compound  space group  case  theory  remark  result
CuSbF6  Fm-3m  Nb substituting for Sb, 1 in 4  hybrid DFT (HSE06)  -  net spin magnetization integrated over the cell 0.000 μ_B; highest spin magnetic moment among all atomic sites 0.000 μ_B
LiCa₂NSe  P4/mmm, tetragonal  neutral Li(Ca) center, supercell size: 40 atoms, reference: pure elements  DFT-PBEsol  -  defect formation enthalpy ΔHf 1.94 eV
K2NiF4-type Ba₂ZrO₄  -  Hf(Ba) center, 1 out of 10  BLYP  doubtful  net spin magnetization integrated over the cell 0.029 μ_B
Cu₂SiS₃  Cmc2₁, orthorhombic  In(Si) center, 1 out of 6  DFT (r2SCAN)  -  energy of substitution 0.45 eV
AgHg₂AlSe₄  I4̄2m, tetragonal  Zn(Hg) center, 1 out of 8  evGW0@r2SCAN  -  computed largest spacing between adjacent energy levels near the Fermi level 0.756 eV; computed E_LUMO − E_HOMO 0.756 eV
Ba₂RuO₂Se₂  C2/m, monoclinic  -  HSE12s  -  computed band-gap energy 1.46 eV
PtAl4Si  R-3m  -  MACE-MPA-0 (machine-learned potential)  -  elastic constant C44 36.76 GPa; ν (Hill average) 0.334; longitudinal sound speed in the polycrystalline material 5.220 km s⁻¹; vt (polycrystal) 2.606 km s⁻¹; θD from elastic constants 335.1 K
(110) Ti₅Rh₄Pt surface  P4/mmm, tetragonal  8.2 Å thick  DFT-PBEsol  -  surface energy per unit area 2.22 J/m2